Au on Si's site next to interstitial F in diamond cubic Si [Fd-3m] (net spin 1 μB at charge +1 and 2 μB at charge 0) was studied in HISS (remark: it has rearranged away from the named sites; the spin is unsure; such barriers missed their lab check, and real ones can be far lower), where its non-radiative electron-capture barrier by Marcus theory, starting from charge state +1 equals 1.38 eV and its Marcus activation energy for hole capture by the defect in charge state 0 equals 0.29 eV.

H2O adsorbed on bare monoclinic HfO2(-111) (coverage 0.76 per nm², intact) was studied in r2SCAN+rVV10 (remark: at best metastable, as a reacted form is lower in r2SCAN+rVV10), where its shortest bond from adsorbate O to surface Hf equals 2.22 Å, its H-bond distance (shortest), adsorbate O-H donor, H···O acceptor equals 1.45 Å and its largest change in O-H bond length on adsorption equals 0.104 Å.

Within ωB97M-V/SMD//B3LYP-D4, the second transition state in the aqueous cleavage of the Si-Si bond of Si(OH)3-SiH2OH (a cluster model of silicon) by water (3 further explicit waters, in pure water, associative path; at this point: H transfer) is found to have a Wiberg bond order (WBO) of the silicon–silicon bond to the leaving group of 0.84, an IAO-derived charge of the silicon center of 1.49 e and an IAO partial charge of the leaving silicon atom of 0.74 e.

The band of the rock of CH3 bonded to Si (the highest in wavenumber of 3 such; 2 modes per cell) at the reacting site after the step O-H* + O-SiMe2(NMe2)* → (O)2SiMe2* + HNMe2 (earlier: SiMe2(NMe2)2 binds at O-H and loses NMe2 as HNMe2) on amorphous SiO2 with 4.1 OH per nm² (1.5 nm² cell) was studied in r2SCAN+rVV10 (remark: such values missed their lab check in r2SCAN+rVV10; one small patch, and a learned potential made the glass; the product may have lower forms), where its intensity-weighted harmonic frequency ΣI_iω_i/ΣI_i equals 876 cm-1.